DFT results

Calculations on a neutral Rb vacancy (next to 1 Au and 5 I) in Rb3AuI2 [No. 139] (30-atom supercell) with r²SCAN yield a net spin moment of the cell of 1 μB and a largest spin moment on one atom of 0.313 μB.

Calculations on a Cu dopant on an Au site (next to 8 Au and 4 Mo) in MoNiAu2 [No. 99] (sublattice concentration 1/16) with r²SCAN (remark: doubtful: the cells may differ in a second way, such as a distortion that only some of them made, so their differences needn't come from the stated change) yield a density of states within about 0.4 eV of the Fermi level of 0.612 states/eV per atom.

Calculations on La5IrGa2 (100) [No. 55] (7.9 Å thick) with HSE12s yield a theoretical band gap of 0.00 eV.

Calculations on Rb2ZnAsH (010) [No. 11] (8.4 Å thick) with HSE12s (remark: doubtful: it includes the strain energy of another functional's geometry) yield a surface energy of 0.42 J/m².

With rev-vdW-DF2, we obtain for TaWS4 [No. 59] (remark: doubtful: it includes the strain energy of another functional's geometry) a formation energy of -1.10 eV per atom.

Calculations on Ni2Cu (001) [No. 15] (6.1 Å thick) with HSE (remark: doubtful: the cells may be in different spin or electronic states, so their differences needn't come from the stated change) yield a net magnetic moment of 0.60 μB per atom.

With PET-OMat-S (machine-learned potential), we obtain for neutral interstitial Al in SrAl2P2 [No. 194] (40-site supercell, all Δμ = 0 relative to the elemental phases) a formation energy of 1.66 eV.

Calculations on MgCdZnSe2S [No. 5] with GGA-PBEsol yield a longitudinal speed of sound in a polycrystal of 4.302 km/s, a transverse speed of sound in a polycrystal of 2.051 km/s and an elastic Debye temperature of 237.1 K.